{"formula": "antipolar o-Hf0.5Zr0.5O2 (Pbca) with 6.25% Gd cation substitution compensated by 1.56% vacancies on the O sublattice", "case": "epitaxially strained to the (111) plane of the polar phase at -1% biaxial strain, in its own lowest-energy orientation, single Hf15Zr15Gd2O63 SQS", "xc": "HSE06 on r2SCAN+rVV10 geometries", "remark": "not checked against measurements", "energy relative to the polar o-phase (Pca2_1) film [meV per formula unit]": -6.0}
{"formula": "elementary step Ta(NH3)F2* → Ta(NH2)F2* + H* on the N-terminated (10-11) surface of ε-phase TaN", "xc": "RPBE//rev-vdW-DF2", "intrinsic activation energy of the surface step, from the adsorbed reactant [eV]": 0.81}
{"formula": "first transition state in the aqueous cleavage of the Si-N bond of SiH3-NHSiH3 (a cluster model of hydrogen-rich nitride or polysilazane) by water (helped by H3PO4)", "case": "3 further explicit waters, etchant at 1 mol/L, associative path; at this point: Si-O forms", "xc": "ωB97M-V/SMD//B3LYP-D4", "Wiberg bond index of the Si–N bond to the leaving group": 0.61, "IAO charge on the central Si atom [e]": 0.91, "leaving-nitrogen IAO charge [e]": -0.95, "Wiberg index of the developing Si···O bond": 0.09}
{"formula": "an isolated pair of neutral C and Sc atoms", "case": "lowest electronic state found, relative to the separate atoms", "xc": "scalar-relativistic ωB97M-V", "remark": "not checked against measurements", "two-body interaction energy at 0.1 Å separation [eV]": 9324.2, "two-body interaction energy at 0.125 Å separation [eV]": 6553.5, "two-body interaction energy at 0.15 Å separation [eV]": 4842.5, "two-body interaction energy at 0.2 Å separation [eV]": 2872.3, "two-body interaction energy at 0.25 Å separation [eV]": 1811.4, "two-body interaction energy at 0.3 Å separation [eV]": 1198.1}